First-principles data

Formula, Symmetry, Case, Functional, Remark, Carbon-13 contact hyperfine coupling [MHz], Axial component b of the carbon-13 hyperfine tensor (A∥ = a + 2b) [MHz], Spin-up minus spin-down electron count in the atom's Voronoi cell [electrons]
4H-SiC, #186, "substitutional Rh impurity at the Si site, 4H polytype, charge -2, spin 3/2, on the hexagonal site of Si, about C3v symmetry, nucleus: C with 3 Si at 1.82 Å and 1 Rh at 2.07 Å, 2.07 Å from the atom with the most spin, mean of 3 alike", DD-PBE0 on HSE06 geometries, -, 2.84, 4.14, 0.187
C, Fd-3m, "B on C's site next to Be on C's site, charge 0, spin 1/2, about Cs symmetry, nucleus: C with 3 C at 1.49 to 1.54 Å and 1 Be at 1.60 Å, 2.76 Å from the atom with the most spin, mean of 2 alike", PBEsol on HSE06 geometries, probably depends on the cell's size, 5.19, 5.95, 0.044